Simulation summary

| compound | space group | functional | formation energy per atom [eV per atom] |
|---|---|---|---|
| AsHgIZn | Pmma | HSE06+D3 | -0.28 |
| Pb8Zr5Ti3O24 | Pm | HSE06 hybrid DFT | -2.46 |
| Ge16Ta7W | P222 | r2SCAN meta-GGA | -0.08 |
| BiMoO4Cl | Pca21 | r²SCAN+D4 | -1.74 |
| Cu4Ga3NiTe8 | P-4 | r2SCAN meta-GGA | -0.27 |
| AgHgMgS4Tl | I-4 | r2SCAN meta-GGA | -0.57 |
| Nd8Ni4O17 | I4_1/amd | r²SCAN+U | -2.88 |
| FeGa2 | P4/mmm | r2SCAN meta-GGA | -0.14 |